First-principles data

Calculations on the Re_Mo-V_Se defect pair in a free-standing 2H-MoSe2 monolayer with HSE06 (remark: such sites, shapes and spins missed their lab check) yield an overall spin moment when the charge is +1 of 0.0 μB, a nearest-neighbor Re–Se distance in charge state +1 of 2.45 angstrom, a Bader charge on Re (q = +1) of 0.48 e, an overall spin moment when the charge is 0 of 1 μB, a nearest-neighbor Re–Se distance in charge state 0 of 2.46 angstrom and a Bader charge on Re (q = 0) of 0.52 e.
With HSE06, we obtain for a single N-for-S substitution in a freestanding 2H-MoS2 monolayer strained in plane to εxx = εyy = +4% (remark: such sites, shapes and spins missed their lab check) an overall spin moment when the charge is +1 of 0.0 μB, a nearest-neighbor N–Mo distance in charge state +1 of 1.99 angstrom, a Bader charge on N (q = +1) of -1.14 e, an overall spin moment when the charge is 0 of 1 μB, a nearest-neighbor N–Mo distance in charge state 0 of 2.01 angstrom and a Bader charge on N (q = 0) of -1.13 e.